bilayer of H-MoSTe (S-Mo-Te from the bottom) in AbA CaC stacking, stacking sequence read from the bottom up, capital letters denote anions by r2SCAN+rVV10 (remark: not checked against measurements; rough, as the gap is nearly or fully closed) -> energy relative to AbA BcB stacking 13.87 meV per unit cell, electrostatic potential difference (vacuum above minus vacuum below) 2609.6 mV, electron transfer between the layers (positive when the upper layer gains electrons) 11.50 ×10¹² cm⁻²
bilayer of H-WSeTe (Se-W-Te from the bottom) midway between AbA BcB and AbA CaC stacking, stacking sequence read from the bottom up, capital letters denote anions by HSE06-D3(BJ) on r2SCAN+rVV10 geometries (remark: not checked against measurements; sensitive to the layer spacing, which this method didn't relax) -> energy relative to AbA BcB stacking 41.67 meV per unit cell
WSSe bilayer in the midpoint stacking of AbA BcB and AbA CaC, layers Se-W-S (lower) and S-W-Se (upper) counted from the bottom, εxx = εyy = -2%, atomic planes listed from the bottom, A/B/C for anions and a/b/c for cations by DFT (LDA) (remark: not checked against measurements) -> energy relative to AbA BcB stacking 17.87 meV per unit cell, interlayer distance between facing atomic planes 3.064 angstrom